Computed values

- SnRuSr2O6 (space group P4/mmm): LAK (remark: doubtful: it includes the strain energy of another functional's geometry) formation energy -2.31 eV/atom